DFT results

substitutional H on one Al site 4.0 Å below the Al-terminated Al<sub>3</sub>Ta(110) surface, H sits at the side of the vacancy, whose formation is included
functional: RPBE on rescaled rev-vdW-DF2 geometries
remark: the same calculation in rev-vdW-DF2 missed its lab check on pure metals
substitution energy (H taken from gaseous ½ H2, Al returned to solid Al): 1.85 eV

one S dopant at a first-layer Rh lattice site of the Rh(100) slab, relaxed S position: off-site
functional: rev-vdW-DF2
remark: this method missed its lab check on pure metals
E<sub>sub</sub> (S from H<sub>2</sub>S(g) − H<sub>2</sub>(g), Rh to Rh(s)): -1.91 eV
E<sub>seg</sub> (vs. equivalent site 3.7 Å deep, negative when this site is preferred): -3.00 eV

In in place of one Si atom 5.1 Å below the Si-terminated PtSi(011) surface, axes b < a < c
functional: BEEF-vdW on rescaled rev-vdW-DF2 geometries
remark: the same calculation in rev-vdW-DF2 missed its lab check on pure metals
substitution energy E<sub>sub</sub> with InH<sub>3</sub> gas minus 3/2 H<sub>2</sub> as the In reservoir and solid Si as the Si reservoir: -1.34 eV

N in place of one Co atom in the top plane of the ferromagnetic Co(0001) surface, relaxed N position: off-site
functional: RPBE on rescaled rev-vdW-DF2 geometries
remark: the same calculation in rev-vdW-DF2 missed its lab check on pure metals; metastable, as the impurity lies lower away from the site
substitution energy ΔE<sub>sub</sub> (N source: NH<sub>3</sub> gas minus 3/2 H<sub>2</sub>, Co sink: bulk ferromagnetic Co): 2.31 eV
E<sub>seg</sub> (vs. equivalent site 4.0 Å deep, negative when this site is preferred): -0.75 eV